DFT results

Formula, Case, Functional, Remark, Result
the reaction NO* → N* + O* on Al/Cu-terminated θ-CuAl2(101), -, harmonic transition-state theory on optB88-vdW//rev-vdW-DF2, the same calculation in rev-vdW-DF2 missed its lab check on barriers, log10(kf/s⁻¹) at 200 °C 12.9; log10(kf/s⁻¹) at 300 °C 12.9; log10(kf/s⁻¹) at 400 °C 13.0
the reaction Rh(C2H4)2(acac)* → Rh(CH3C(O)CHC(CH2)O)(C2H4)2* + H* on Rh(111) precovered with 11.4 Al per nm², "1.57 nm² cell, acac: acetylacetonate", harmonic transition-state theory on r²SCAN+rVV10//rev-vdW-DF2, "the same calculation in rev-vdW-DF2 missed its lab check on clean surfaces' barriers; the surface itself rearranges; it may split as it lands; the layer has a lower arrangement that the search missed; the barrier may be far too high, as the path may not begin at the reactant's lowest pose; the search may have missed a lower arrangement of the layer; the slab's lower magnetic state isn't used; may be too fast, as any rise to the separated fragments isn't counted", log10(kf/s⁻¹) at 200 °C -7.1; log10(kf/s⁻¹) at 300 °C -3.3; log10(kf/s⁻¹) at 400 °C -0.7
reaction Ru(acac)2(CO)2* → Ru(acac)2(CO)* + CO* on Ru(0001) precovered with 4.4 C2H5 per nm², "1.59 nm² cell, acac: acetylacetonate", harmonic transition-state theory on RPBE//rev-vdW-DF2, "the layer rearranges into a higher form than its reference, and a lower one may exist; the search may have missed a lower arrangement of the layer; may be too fast, as any rise to the separated fragments isn't counted; the reactant is unbound in this method, so this means little", log10(kf/s⁻¹) at 200 °C 6.9; log10(kf/s⁻¹) at 300 °C 7.9; log10(kf/s⁻¹) at 400 °C 8.7
the reaction cyclo[CCH(O)CH2CH2CCHCH2CH2]* → cyclo[CCCH2CH2CCH(O)CH2CH2]* + H* on Ir(100), -, harmonic transition-state theory on rev-vdW-DF2, this method missed its lab check on barriers, log10(kf/s⁻¹) at 200 °C 11.6; log10(kf/s⁻¹) at 300 °C 11.9; log10(kf/s⁻¹) at 400 °C 12.1; base-10 logarithm of the per-site reverse rate constant in s⁻¹ at 300 °C and unit coverages 6.7
the reaction SiH3N(CH3)2* → SiH2N(CH3)2* + H* on Si-terminated CoSi2(111) precovered with 4.0 (Cp) per nm², 1.49 nm² cell, harmonic transition-state theory on rev-vdW-DF2, "this method missed its lab check on clean surfaces' barriers; an adsorbed state may be short-lived; the layer has a lower arrangement that the search missed; the saddle has no imaginary mode on a rigid slab; the layer rearranges into a higher form than its reference, and a lower one may exist; may be too fast, as any rise to the separated fragments isn't counted", log10(kf/s⁻¹) at 200 °C -1.2; log10(kf/s⁻¹) at 300 °C 0.8; log10(kf/s⁻¹) at 400 °C 2.2
the reaction N2H4* → NH2NH* + H* on Mo(321) precovered with 1.2 PhEt per nm², "1.67 nm² cell, PhEt: ethylbenzene", harmonic transition-state theory on rev-vdW-DF2, this method missed its lab check on clean surfaces' barriers, log10(kf/s⁻¹) at 200 °C 9.3; log10(kf/s⁻¹) at 300 °C 10.0; log10(kf/s⁻¹) at 400 °C 10.4; base-10 logarithm of the per-site reverse rate constant in s⁻¹ at 300 °C and unit coverages -1.6
CH₃CH(CH₃)CH₃_ads → CH₃CH(CH₂)CH₃_ads + H_ads on aluminum-terminated Ni₂Al₃(101̄1), -, harmonic transition-state theory on r²SCAN+rVV10//rev-vdW-DF2, the same calculation in rev-vdW-DF2 missed its lab check on barriers, log10(kf/s⁻¹) at 200 °C 0.3; log10(kf/s⁻¹) at 300 °C 2.3; log10(kf/s⁻¹) at 400 °C 3.8; base-10 logarithm of the per-site reverse rate constant in s⁻¹ at 300 °C and unit coverages -1.8; log10 of the fraction of gas-phase collisions with the surface that lead to reaction at 300 °C -9.6
hydrogen transfer from adsorbed CH₃CH₂CH₂CH₂ to the Si-terminated TiSi(210) surface (b < c < a setting) to form adsorbed CH₃CH₂CH₂CH, -, harmonic transition-state theory on rev-vdW-DF2, "this method missed its lab check on barriers; the barrier may be too low, as DFT didn't follow the whole path", log10(kf/s⁻¹) at 200 °C 6.7; log10(kf/s⁻¹) at 300 °C 7.7; log10(kf/s⁻¹) at 400 °C 8.5; base-10 logarithm of the per-site reverse rate constant in s⁻¹ at 300 °C and unit coverages 4.8
reaction Hf(MeCp)2(NH)* → Hf(MeCp)(NH)* + (MeCp)* on Hf/N-terminated HfN(100), -, harmonic transition-state theory on rev-vdW-DF2, "this method missed its lab check on barriers; an adsorbate's ring lies on the surface, and has nearly left its metal", log10(kf/s⁻¹) at 200 °C 10.3; log10(kf/s⁻¹) at 300 °C 10.9; log10(kf/s⁻¹) at 400 °C 11.3
"AlH₂(CH₃)(ads) → AlH₂(ads) + CH₃(ads) on η2-phase CuAl(001), Al/Cu-terminated, Miller indices referred to axes b < c < a", -, harmonic transition-state theory on r²SCAN+rVV10//rev-vdW-DF2, the same calculation in rev-vdW-DF2 missed its lab check on barriers, log10(kf/s⁻¹) at 200 °C 3.8; log10(kf/s⁻¹) at 300 °C 5.2; log10(kf/s⁻¹) at 400 °C 6.2; base-10 logarithm of the per-site reverse rate constant in s⁻¹ at 300 °C and unit coverages 7.2; log10 of the fraction of gas-phase collisions with the surface that lead to reaction at 300 °C 0.0
surface dissociation step CHCCHCC* + * → CCCHCC* + H* on Al/Ru-terminated RuAl(110), -, harmonic transition-state theory on r²SCAN+rVV10//rev-vdW-DF2, the same calculation in rev-vdW-DF2 missed its lab check on barriers; the slab's lower magnetic state isn't used, log10(kf/s⁻¹) at 200 °C 4.7; log10(kf/s⁻¹) at 300 °C 6.2; log10(kf/s⁻¹) at 400 °C 7.3; base-10 logarithm of the per-site reverse rate constant in s⁻¹ at 300 °C and unit coverages 6.8
reaction Ni(tmeda)Cl2* → NiCl2* + tmeda* on Al-terminated NiAl(100), tmeda: tetramethylethylenediamine, harmonic transition-state theory on r²SCAN+rVV10//rev-vdW-DF2, "the same calculation in rev-vdW-DF2 missed its lab check on barriers; may be bound too weakly, as this method favours another spin; the barrier may be far too high, as the path may not begin at the reactant's lowest pose; it probably has a faster way to split; only an estimate, as no saddle converged", log10(kf/s⁻¹) at 200 °C 1.6; log10(kf/s⁻¹) at 300 °C 3.9; log10(kf/s⁻¹) at 400 °C 5.5; base-10 logarithm of the per-site reverse rate constant in s⁻¹ at 300 °C and unit coverages 4.6; log10 of the fraction of gas-phase collisions with the surface that lead to reaction at 300 °C 0.0